Simulation summary

Hf3N4Zr (P-6m2, no. 187)
functional: linear response in r2SCAN
electron-phonon coupling constant λ: 0.143